Computed values

When tetragonal Mg2Zn3O5 (space group I-4m2) is calculated with DFT-LDA, the direction-averaged hole mass mh (harmonic mean) is 0.833 m_e.